c-boron monoarsenide, $\mathrm{Au_{B}}$, chemical potentials referenced to the elemental phases by rev-vdW-DF2 with HSE06 band edges (remark: not converged with the cell's size; not checked against measurements) -> defect formation enthalpy with the Fermi energy at midgap 3.77 eV, most stable charge state with the Fermi level at midgap 0.00 e